## orthorhombic VSe (Pnma, orthorhombic)
r2SCAN results
theoretical bandgap energy: 0.00 eV

## Sc5HfLi4 (P4/mmm)
r2SCAN results
elastic constant C33: 35.53 GPa
elastic constant C44: 26.96 GPa
Poisson's ratio (Voigt–Reuss–Hill average): 0.319
longitudinal wave velocity of the polycrystalline aggregate: 4.208 km/s
v_t (polycrystal): 2.168 km/s
Debye temperature from elastic wave velocities: 258.9 K

## hexagonal Fe6InGaB (P-6, hexagonal), ferromagnetically ordered
RPA@PBEsol results
remark: doubtful: it includes the strain energy of another functional's geometry
E_f: -0.07 eV atom⁻¹

## tetragonal NpSn3 (P4/mmm, tetragonal), (100) in-plane biaxial strain of +1%
MGGAC results
density of states within about 0.4 eV of the Fermi energy: 0.492 states/eV per atom
maximum spin magnetic moment on a single atom: 3.809 Bohr magnetons
experiment: unstrained NpSn3 (Pm-3m): ordered moment 0.28 μB (for Np)

## scheelite LuNbO4, (001) in-plane biaxial strain of +2.4%
AM05 results
theoretical direct band gap: 3.840 eV

## BaSiSb2O8 (C2/m)
PBEsol results
volume: 14.4 Å³/atom

## rhombohedral Cd6S3Se2Te (R3m, rhombohedral)
r2SCAN results
E_f: -0.72 eV atom⁻¹

## orthorhombic NaAcPb2S4 (Cccm, orthorhombic)
r2SCAN results
configurational energy (I4/mmm ordering taken as zero): 21.26 meV per atom

## orthorhombic Sc2AsSbO8 (Cmmm, orthorhombic)
DD-r2SCANH results
theoretical direct band gap: 3.779 eV

## cubic CoPtAs (F-43m, cubic)
PET-OMat-S (machine-learned potential) results
volume: 15.3 Å³/atom

## monoclinic Sr4MgZn3Ge4 (C2/m, monoclinic)
PBEsol results
volume: 24.4 Å³/atom

## rhombohedral Ti3Si4C7 (R3m, rhombohedral)
r2SCAN results
harmonic average of the effective mass of holes over crystal directions: 0.746 m_0

## trigonal TiNbC (P3m1, trigonal), ordered P3m1 structure with 50% unlike-atom pairs
vdW-DF-cx results
theoretical bandgap energy: 0.00 eV

## CoPS (Pmn21)
PBE0 results
theoretical bandgap energy: 1.83 eV
experiment: CoPS (pyrite-type derivative, tetragonal): band gap 0.4 eV (298 K)

## La2Rh3Ag (R-3m)
r2SCAN results
elastic constant C33: 185.6 GPa
elastic constant C44: 21.25 GPa
Poisson's ratio (Voigt–Reuss–Hill average): 0.389
longitudinal wave velocity of the polycrystalline aggregate: 4.095 km/s
v_t (polycrystal): 1.748 km/s
Debye temperature from elastic wave velocities: 218.7 K

## tetragonal Sn2TiO4 (P4_2/mbc, tetragonal), uniaxial [110] strain of -3%
PBEsol results
harmonic average of the effective mass of holes over crystal directions: 0.735 m_0
strain energy: 5.296 meV per atom
axial stress under uniaxial loading (tensile positive): -3.538 GPa

## Mg4NiPtS8 (C2/m), -0.8% uniaxial strain along [100]
HSE06 results
theoretical bandgap energy: 0.00 eV

## cubic CsMnC3N3 (Fm-3m, cubic)
LDA results
density of states within about 0.4 eV of the Fermi energy: 0.245 states/eV per atom
degree of spin polarisation around E_F: -80.28 %
maximum spin magnetic moment on a single atom: 1.382 Bohr magnetons

## cubic MoCr4Al (F-43m, cubic), +1.5% strain along [110], no Poisson relaxation
PBEsol results
theoretical bandgap energy: 0.00 eV

## RuCo2CuAl4 (R-3m)
MACE-MPA-0 (machine-learned potential) results
Hill shear modulus: 76.85 GPa
modulus of elasticity (Hill average): 200.5 GPa
elastic constant C11: 295.8 GPa
elastic constant C12: 121.0 GPa
elastic constant C13: 92.81 GPa
elastic constant C33: 331.4 GPa

## monoclinic LaSc6InN8 (C2/m, monoclinic)
r2SCAN results
length of lattice vector a: 10.40 Å
cell length b: 4.693 Å
lattice parameter c: 9.219 Å
D_calc: 5.228 g cm⁻³
nearest-neighbor distance averaged over all atoms: 2.228 Å
β (conventional cell): 116.2 deg

## tetragonal YSc2InN (P4/mmm, tetragonal)
LDA results
density of states within about 0.2 eV of the Fermi energy: 0.474 states/eV per atom

## tetragonal EuSrTi2O6 (I-42m, tetragonal), under 6 GPa
mBEEF results
density of states within about 0.2 eV of the Fermi energy: 1.039 states/eV per atom
degree of spin polarisation around E_F: 96.28 %
maximum spin magnetic moment on a single atom: 6.598 Bohr magnetons

## hexagonal YPd2Mg3 (P6/mmm, hexagonal)
HSE06 results
density of states within about 0.2 eV of the Fermi energy: 0.518 states/eV per atom